Formula; Symmetry; System; Method; Calculated band gap [eV]
trigonal Zn3Cd3S2Te4; P3m1; +2.25% shear strain between [1-100] and [0001]; CAM-B3LYP; 3.38